ferroelectric orthorhombic zirconium(IV) oxide, Ba_Zr
functional: r2SCAN with HSE06 band edges + a polaron self-interaction correction
remark: the host's gap may be too narrow; the carriers probably lie mostly on the host's atoms
transition level above valence band (-1/-2): 1.49 eV
transition level below conduction band (-1/-2): 4.01 eV

the reaction Al(CH3)2* + RuOF4* → Al(CH3)2F* + RuOF3* on Ru(0001)
functional: harmonic transition-state theory on rev-vdW-DF2
remark: this method missed its lab check on barriers; no saddle, as the path falls straight to the products; a reactant or product has no intact minimum; further bonds break past the saddle
log10 of the forward rate constant in s⁻¹ (200 °C, per site at unit coverages): 13.0
log10 of the forward rate constant in s⁻¹ (300 °C, per site at unit coverages): 13.1
log10 of the forward rate constant in s⁻¹ (400 °C, per site at unit coverages): 13.1

tetragonal (P42/nmc) HfO2 with Si on 6.25% of the cation sites, clamped to the polar phase's (111) plane at +1% biaxial strain, in its own lowest orientation, one quasi-random Hf30Si2O64 cell
functional: LDA
remark: not checked against measurements; the tetragonal cell is distorted, and is tetragonal only on average
shortest edge of the pseudocubic cell: 4.968 Å
middle edge of the pseudocubic cell: 5.044 Å
longest edge of the pseudocubic cell: 5.122 Å

extra Ti atom on the surface of free-standing pentagonal monolayer PdSe2
functional: HSE06
remark: such sites, shapes and spins missed their lab check
net spin moment (charge +1): 1 μB
distance from the Ti atom to its nearest neighbour, Se (charge +1): 2.38 Å
Bader charge of the Ti atom (charge +1): 1.56 e
distance from the Ti atom to its nearest neighbour, Se (charge 0): 2.30 Å
Bader charge of the Ti atom (charge 0): 1.64 e
net spin moment (charge -1): 1 μB